- amorphous HfO2 with 6.7 OH per nm², reaction [C6H6N]* + Hf(NO3)4 → NO3* + [C6H6N]Hf(NO3)3 at a full inhibitor layer of aniline (bound by aniline + OH* → C6H6N* + H2O; 4.2 per nm²), less one molecule per cell,, 1.19 nm² cell, gas at 10 Pa: transition-state theory on r²SCAN+rVV10 (remark: not checked against measurements; from a constrained structure, not a true saddle; one patch of a glass that a learned potential made; with estimated vibrations) log10 of the first-order pre-exponential factor for reaction of the adsorbed species in s⁻¹ at 250 °C 10.1, base-10 logarithm of the unimolecular rate constant from the adsorbed state in s⁻¹ at 250 °C 1.7
- bare Cu(111), reaction [C4H8S]H* + RuO4 → [C4H8S]ORuO2(OH)* at a full inhibitor layer of butanethiol (bound by BuSH → C4H9S* + ½ H2; 6.1 per nm²), 1.48 nm² cell, gas at 10 Pa: transition-state theory on r²SCAN+rVV10 (remark: not checked against measurements; an unconfirmed saddle; the adsorbed precursor is ionized, so this holds only at about one per cell; with estimated vibrations) log10 of the first-order pre-exponential factor for reaction of the adsorbed species in s⁻¹ at 250 °C 11.6, base-10 logarithm of the unimolecular rate constant from the adsorbed state in s⁻¹ at 250 °C 0.0
- pristine W(110), reaction HfCpCl3 → Hf(C5H5)Cl2* + Cl* (HfCpCl3 = trichloro(cyclopentadienyl)hafnium) at a full inhibitor layer of butanethiol (bound by BuSH → C4H9S* + ½ H2; 6.1 per nm²), less one molecule per cell,, lateral cell area 1.48 nm², under 10 Pa of gas: transition-state theory on r²SCAN+rVV10 (remark: not checked against measurements; from a constrained structure, not a true saddle; the inhibitors move aside, over an unknown barrier; the reference layer relaxed to a lower form; the top may be a constrained point on the way into the layer; with estimated vibrations) log10 of the first-order pre-exponential factor for reaction of the adsorbed species in s⁻¹ at 250 °C 12.1, base-10 logarithm of the unimolecular rate constant from the adsorbed state in s⁻¹ at 250 °C -6.4
- clean TiN (100) facet, reaction LaCp3 → C15H14La* + H* (by C-H scission, on the surface's metal atoms; LaCp3 = tris(cyclopentadienyl)lanthanum) at a full inhibitor layer of butanethiol (bound by BuSH → C4H9S* + ½ H2; 5.6 per nm²), lateral cell area 1.78 nm², under 10 Pa of gas: transition-state theory on r²SCAN+rVV10 (remark: not checked against measurements; from a constrained structure, not a true saddle; other bonds change too; the inhibitors move aside, over an unknown barrier; the reference layer relaxed to a lower form; with estimated vibrations) log10 of the first-order pre-exponential factor for reaction of the adsorbed species in s⁻¹ at 250 °C 12.7, base-10 logarithm of the unimolecular rate constant from the adsorbed state in s⁻¹ at 250 °C -50.6
- pristine Ru(0001), reaction HfCp(NMe2)3 → Hf(C5H5)(NMe2)2* + NMe2* (HfCp(NMe2)3 = (cyclopentadienyl)tris(dimethylamido)hafnium) at a full inhibitor layer of butyl(dimethylamino)dimethylsilane (bound by SiMe2(nBu)(NMe2) → SiC8H20N* + ½ H2; 1.9 per nm²), lateral cell area 1.57 nm², under 10 Pa of gas: transition-state theory on r²SCAN+rVV10 (remark: not checked against measurements; the inhibitors move aside, over an unknown barrier; with estimated vibrations) log10 of the first-order pre-exponential factor for reaction of the adsorbed species in s⁻¹ at 250 °C 8.4, base-10 logarithm of the unimolecular rate constant from the adsorbed state in s⁻¹ at 250 °C -16.3
- amorphous SiO2 with 4.1 OH per nm², reaction O-H* + Ru(tmm)(CO)3 → O-Ru(CO)3(tmm·H)* (Ru(tmm)(CO)3 = tricarbonyl(trimethylenemethane)ruthenium) at a full inhibitor layer of octylphosphonic acid (bound by OctPO3H2 + OH* → PC8H18O3* + H2O; 4.1 per nm²), less one molecule per cell,, 1.45 nm² cell, gas at 10 Pa: transition-state theory on r²SCAN+rVV10 (remark: not checked against measurements; an unconfirmed saddle; one patch of a glass that a learned potential made; the reference layer relaxed to a lower form; the slab has a lower form; with estimated vibrations) log10 of the first-order pre-exponential factor for reaction of the adsorbed species in s⁻¹ at 250 °C 11.9, base-10 logarithm of the unimolecular rate constant from the adsorbed state in s⁻¹ at 250 °C -6.1